First-principles data

Within LDA, TiNi3 (No. 194) is found to have a DOS within ~0.4 eV of EF of 0.408 states/eV per atom.
LaCuP (No. 63) was studied in BEEF-vdW, where its DOS within ~0.4 eV of EF equals 0.632 states/eV per atom.